## intermediate species in the vapor-phase ligand exchange of HfF4 with Al(CH3)3 producing Hf(CH3)F3 and Al(CH3)2F, spin singlet, original and newly formed bonds coexisting
r2SCAN-D4//ωB97X-D3(BJ) results
remark: not checked against measurements
H(298 K) − ΣH(free reactants, 298 K): -97.3 kJ/mol

## pre-reactive complex in the gas-phase insertion reaction of GeH4 with GeH2 to give GeH3GeH3, in the singlet electronic state
r2SCAN-D4//ωB97X-D3(BJ) results
remark: not checked against measurements
H(298 K) − ΣH(free reactants, 298 K): -51.4 kJ/mol

## product complex of the gas-phase reaction Ru(EtCp)(dmpd) + SiH(NH2)3 → RuH(dmpd) + Si(NH2)3(cyclo[C(CH2CH3)CHCHCHCH]), singlet; second reactant: a molecular model of a hydride on nitride; surface modeled: silicon nitride; dmpd: 2,4-dimethylpentadienyl
ωB97M-V//ωB97X-D3(BJ) results
remark: not checked against measurements
H(298 K) − ΣH(free reactants, 298 K): 74.7 kJ/mol

## exit-channel complex of the gas-phase MoO2F2 + H → MoO2F + HF abstraction, spin multiplicity 2
r2SCAN-D4//ωB97X-D3(BJ) results
remark: not checked against measurements
H(298 K) − ΣH(free reactants, 298 K): -38.2 kJ/mol

## pre-reaction complex in the gas-phase reaction of WCl5 with Si(OCH3)(OSiH3)3 to give W(OSi(OSiH3)3)Cl4 and CH3Cl, doublet; second reactant: a molecular model of a methoxy group; surface modeled: silica
ωB97M-V//ωB97X-D3(BJ) results
remark: not checked against measurements; strong spin-orbit coupling is left out
H(298 K) − ΣH(free reactants, 298 K): -80.1 kJ/mol

## exit-channel complex of the gas-phase Ni(CH2CHCH2)2 + AlH3 → NiH(CH2CHCH2) + AlH2(CH2CHCH2) ligand exchange, in the singlet electronic state
r2SCAN-D4//ωB97X-D3(BJ) results
remark: not checked against measurements
H(298 K) − ΣH(free reactants, 298 K): -114.3 kJ/mol

## an intermediate of the gas-phase ligand exchange Ir(MeCp)(chd) + AlCl3 → Ir(chd)Cl + Al(MeCp)Cl2, singlet, with both the old and the new bonds; chd: 1,3-cyclohexadiene
r2SCAN-D4//ωB97X-D3(BJ) results
remark: not checked against measurements
H(298 K) − ΣH(free reactants, 298 K): -17.6 kJ/mol

## reactant complex of the gas-phase reaction MoH2Cp2 + Si(OH)(OSiH3)3 → MoH(OSi(OSiH3)3)Cp2 + H2, singlet; second reactant: a molecular model of a lone silanol; surface modeled: silica
PBE0-D3(BJ)//ωB97X-D3(BJ) results
remark: not checked against measurements
H(298 K) − ΣH(free reactants, 298 K): -51.2 kJ/mol